Computed values

With r²SCAN+rVV10, we obtain for a Si DB backed by three N atoms near the interface of Si3N4 with the polar faces of Al0.25Ga0.75N (5.1 Å into the amorphous Si3N4 from interface 2, the N face, (000-1), of Al0.25Ga0.75N against Si3N4, total charge 0, reaction: among the atoms of Si-H + NH3, a step that breaks Si-H, Si-H and N-H and forms Si-H, Si-H and H-N) (remark: one path at one site in one model; a more direct path may be much lower; not checked against measurements) an energy at the top of the reaction barrier, taking the isolated uncharged passivated site plus NH3 in vacuum as zero of 2.09 eV.